3-atom Ta cluster on bare C54-TiSi2(001), lowest-energy configuration found, surface reaction allowed
functional: r²SCAN+rVV10
remark: may include a change of the surface itself; it reacts with the surface, and a lower structure may well be missing; the thin slab distorts; the surface is metastable, as it has a lower form
shortest Ta-Ta distance within the cluster: 2.74 Å
shortest distance to a surface Si atom: 2.43 Å
net Bader charge on the cluster: 1.99 e
net Hirshfeld spin moment on the cluster: 0.0 μB
adhesion energy against the free cluster frozen in this shape (positive if bound): 18.96 eV

Ta_n (n = 3) on O-precovered Mo(110) (½ ML O in threefold hollows, 2×1 periodicity), lowest-energy configuration found, surface reaction allowed
functional: r²SCAN+rVV10
remark: it reacts with the surface, and a lower structure may well be missing
shortest Ta-Ta distance within the cluster: 3.02 Å
shortest distance to a surface O atom: 1.90 Å
net Bader charge on the cluster: 4.48 e
net Hirshfeld spin moment on the cluster: 0.0 μB
adhesion energy against the free cluster frozen in this shape (positive if bound): 21.00 eV